Simulation summary

amorphous Si3N4 with surface densities of 4.3 NH2 and 4.3 NH per nm², reaction N-H* + Hf(NMe2)4 → N-Hf(NMe2)3* + HNMe2 (Hf(NMe2)4 = tetrakis(dimethylamido)hafnium) at a full inhibitor layer of hexafluoroacetylacetone (enol) (bound by Hhfac + NH2* → C5HO2F6* + NH3; 1.7 per nm²), surface cell area 1.16 nm², p = 10 Pa by transition-state theory on rev-vdW-DF2//r2SCAN+rVV10 (remark: not checked against measurements; its edge-sharing tetrahedra may be unusually reactive; one patch of a glass that a learned potential made; the slab has a lower form; with estimated vibrations) => log10(net TOF / s⁻¹) at 150 °C, without competing reactions -26.3, log10(net TOF / s⁻¹) at 250 °C, without competing reactions -22.6, log10(net TOF / s⁻¹) at 350 °C, without competing reactions -20.0
amorphous HfO2 with 6.7 OH per nm², reaction O-H* + SiH3Me → O-SiH2Me* + H2 (SiH3Me = methylsilane), 1.19 nm² cell, gas at 10 Pa by transition-state theory on optB88-vdW//r2SCAN+rVV10 (remark: r2SCAN+rVV10 missed its lab check on sticking probabilities; one patch of a glass that a learned potential made; other bonds change too) => log10(net TOF / s⁻¹) at 150 °C, without competing reactions -1.3, log10(net TOF / s⁻¹) at 250 °C, without competing reactions -1.1, log10(net TOF / s⁻¹) at 350 °C, without competing reactions -1.0, log10(net TOF / s⁻¹) at 450 °C, without competing reactions -0.9
bare W(110), reaction [C2H6N]* + Ru(EtCp)2 → EtCp* + [C2H6N]Ru(EtCp) (Ru(EtCp)2 = bis(ethylcyclopentadienyl)ruthenium) at a full inhibitor layer of bis(dimethylamino)dimethylsilane (bound by SiMe2(NMe2)2 → SiC4H12N* + C2H6N*; 1.3 per nm²), 1.48 nm² cell, gas at 10 Pa by transition-state theory on r2SCAN+rVV10 (remark: not checked against measurements; from a constrained structure, not a true saddle; the final products' energy is unknown; with estimated vibrations) => log10(net TOF / s⁻¹) at 150 °C, without competing reactions -48.2, log10(net TOF / s⁻¹) at 250 °C, without competing reactions -39.3, log10(net TOF / s⁻¹) at 350 °C, without competing reactions -33.3
amorphous TiO2 with 4.1×10¹⁴ OH/cm², reaction MoCl5 → MoCl4* + Cl* at a full inhibitor layer of acetylacetone (enol) (bound by Hacac + OH* → C5H7O2* + H2O; 2.0 per nm²), surface cell area 1.46 nm², p = 10 Pa by transition-state theory on optB88-vdW//r2SCAN+rVV10 (remark: not checked against measurements; from a constrained structure, not a true saddle; in the adsorbed product the ligand only bridges to the surface; one patch of a glass that a learned potential made; the product can fall back, so it assumes a further step that takes 1 s; the top may be a constrained point on the way into the layer; with estimated vibrations) => log10(net TOF / s⁻¹) at 250 °C, without competing reactions 0.4, log10(net TOF / s⁻¹) at 400 °C, without competing reactions -2.8, log10(net TOF / s⁻¹) at 550 °C, without competing reactions -4.9
bare NiAl(110), reaction MoCl5 → MoCl4* + Cl* at a full inhibitor layer of aniline (bound by aniline → C6H6N* + ½ H2; 4.3 per nm²), 0.92 nm² cell, gas at 10 Pa by transition-state theory on optB88-vdW//r2SCAN+rVV10 (remark: not checked against measurements; from a constrained structure, not a true saddle; the adsorbed precursor is ionized, so this holds only at about one per cell; the inhibitors move aside, over an unknown barrier; the product can fall back, so it assumes a further step that takes 1 s; the top may be a constrained point on the way into the layer; with estimated vibrations) => log10(net TOF / s⁻¹) at 250 °C, without competing reactions -14.9, log10(net TOF / s⁻¹) at 400 °C, without competing reactions -11.7, log10(net TOF / s⁻¹) at 550 °C, without competing reactions -10.8
Ru(0001) (clean surface), reaction RuO4 → RuO3* + O* at a full inhibitor layer of N,N-dimethylaniline (bound by PhNMe2 → C8H10N* + ½ H2; 1.9 per nm²), less one molecule per cell,, surface cell area 1.57 nm², p = 10 Pa by transition-state theory on rev-vdW-DF2//r2SCAN+rVV10 (remark: not checked against measurements; an unconfirmed saddle; its electronic state is in doubt; with estimated vibrations) => log10(net TOF / s⁻¹) at 150 °C, without competing reactions 4.3, log10(net TOF / s⁻¹) at 250 °C, without competing reactions 4.3, log10(net TOF / s⁻¹) at 350 °C, without competing reactions 4.2
TiN(100) (clean surface), reaction Ru(EtCp)(dmpd) → Ru(EtCp)* + dmpd* (Ru(EtCp)(dmpd) = (2,4-dimethylpentadienyl)(ethylcyclopentadienyl)ruthenium) at a full inhibitor layer of trimethoxy(propyl)silane (bound by Si(nPr)(OMe)3 → SiC5H13O2* + CH3O*; 1.7 per nm²), surface cell area 1.78 nm², p = 10 Pa by transition-state theory on rev-vdW-DF2//r2SCAN+rVV10 (remark: not checked against measurements; a structure isn't fully relaxed; from a constrained structure, not a true saddle; its electronic state is in doubt; the final products' energy is unknown; with estimated vibrations) => log10(net TOF / s⁻¹) at 150 °C, without competing reactions -59.4, log10(net TOF / s⁻¹) at 250 °C, without competing reactions -48.3, log10(net TOF / s⁻¹) at 350 °C, without competing reactions -40.8
amorphous Al2O3 with 7.2 OH per nm², reaction O-H* + HfI4 → O-HfI3* + HI, 1.11 nm² cell, gas at 10 Pa by transition-state theory on ωB97M-V//r2SCAN+rVV10 (remark: r2SCAN+rVV10 missed its lab check on sticking probabilities; a higher saddle may lie on the way; a lower path may exist; includes a surface proton's move; one patch of a glass that a learned potential made; other bonds change too; the slab has a lower form) => log10(net TOF / s⁻¹) at 150 °C, without competing reactions -0.8, log10(net TOF / s⁻¹) at 250 °C, without competing reactions 2.2, log10(net TOF / s⁻¹) at 350 °C, without competing reactions 3.7, log10(net TOF / s⁻¹) at 450 °C, without competing reactions 3.9
amorphous SiO2 with 4.1×10¹⁴ OH/cm², reaction [C5H9O2]* + HfCp(NMe2)3 → NMe2* + [C5H9O2]Hf(C5H5)(NMe2)2 (HfCp(NMe2)3 = (cyclopentadienyl)tris(dimethylamido)hafnium) at a full inhibitor layer of pivalic acid (bound by tBuCOOH + OH* → C5H9O2* + H2O; 2.8 per nm²), surface cell area 1.45 nm², p = 10 Pa by transition-state theory on HSE06-D3(BJ)//r2SCAN+rVV10 (remark: not checked against measurements; a spectator ligand has slipped on or left its metal; one patch of a glass that a learned potential made; the slab has a lower form; with estimated vibrations) => log10(net TOF / s⁻¹) at 150 °C, without competing reactions -28.0, log10(net TOF / s⁻¹) at 250 °C, without competing reactions -23.8, log10(net TOF / s⁻¹) at 350 °C, without competing reactions -21.0
amorphous MoO3 with 4.1 OH per nm² (a model of molybdenum's native oxide), reaction O-H* + MoCl5 → O-MoCl4* + HCl at a full inhibitor layer of ethanol (bound by EtOH + OH* → C2H5O* + H2O; 3.4 per nm²), 1.46 nm² cell, gas at 10 Pa by transition-state theory on optB88-vdW//r2SCAN+rVV10 (remark: not checked against measurements; from a constrained structure, not a true saddle; one patch of a glass that a learned potential made; the products lie above the transition state; with estimated vibrations) => log10(net TOF / s⁻¹) at 250 °C, without competing reactions 3.9, log10(net TOF / s⁻¹) at 400 °C, without competing reactions 3.5, log10(net TOF / s⁻¹) at 550 °C, without competing reactions 3.0
Cu(111) (clean surface), reaction HfCp(NMe2)3 → Hf(C5H5)(NMe2)2* + NMe2* (HfCp(NMe2)3 = (cyclopentadienyl)tris(dimethylamido)hafnium) at a full inhibitor layer of butylamine (bound by BuNH2 → C4H10N* + ½ H2; 6.1 per nm²), less one molecule per cell,, surface cell area 1.48 nm², p = 10 Pa by transition-state theory on optB88-vdW//r2SCAN+rVV10 (remark: not checked against measurements; a surface atom is drawn up, over an unknown barrier; from a constrained structure, not a true saddle; its electronic state is in doubt; the final products' energy is unknown; with estimated vibrations) => log10(net TOF / s⁻¹) at 150 °C, without competing reactions -48.4, log10(net TOF / s⁻¹) at 250 °C, without competing reactions -40.2, log10(net TOF / s⁻¹) at 350 °C, without competing reactions -34.6
hydroxylated monoclinic ZrO2(-111), with 4.5 bridging OH per nm², reaction O-H* + Hf(NMe2)4 → O-Hf(NMe2)3* + HNMe2 (Hf(NMe2)4 = tetrakis(dimethylamido)hafnium) at a full inhibitor layer of (dimethylamino)trimethylsilane (bound by SiMe3(NMe2) + H* → SiC3H9* + C2H7N; 3.0 per nm²), less one molecule per cell,, 1.33 nm² cell, gas at 10 Pa by transition-state theory on optB88-vdW//r2SCAN+rVV10 (remark: not checked against measurements; with estimated vibrations) => log10(net TOF / s⁻¹) at 150 °C, without competing reactions -0.5, log10(net TOF / s⁻¹) at 250 °C, without competing reactions -1.6, log10(net TOF / s⁻¹) at 350 °C, without competing reactions -2.3